Simulation summary

amorphous InGaZnO4, O atom (bonded to 2 In, 1 Ga and 1 Zn; 3.65 Å from the defect) at interstitial H (charge -1; as a hydroxyl; nearest metals Zn at 2.4 Å, Ga at 2.5 Å, Ga at 2.5 Å, In at 2.7 Å and Zn at 3.2 Å)
functional: HSE06 on r2SCAN geometries
remark: such values missed their lab check; a learned potential made the glass; metals trap two of the electrons, and in HSE06 such forms are almost never as stable as charge +1; includes a lasting rearrangement of the glass
nuclear quadrupole coupling constant C_Q of ¹⁷O: 1.99 MHz

α-cristobalite SiO2(101) slab terminated by 4.9 single Si–OH groups per nm² of surface, etch step (*O)Si(CH3)3 + HF(g) → *OH + SiF(CH3)3(g) (HF breaking the last Si-O back bond), supercell cross-section 1.63 nm²
functional: transition-state theory on RPBE//r2SCAN+rVV10
remark: r2SCAN+rVV10 missed its lab check on barriers; a lower path may exist
log10 of the rate of passage through the TS in s⁻¹ per free site from the gas-phase reactant at 1 Torr and 25 °C: -17.9
log10 of the rate of passage through the TS in s⁻¹ per free site from the gas-phase reactant at 1 Torr and 250 °C: -9.3
log10 of the rate of passage through the TS in s⁻¹ per free site from the gas-phase reactant at 1 Torr and 600 °C: -4.7
log₁₀ of the surface reaction rate constant k (s⁻¹) from the adsorbed state at 25 °C: -11.1
log₁₀ of the surface reaction rate constant k (s⁻¹) from the adsorbed state at 250 °C: -0.7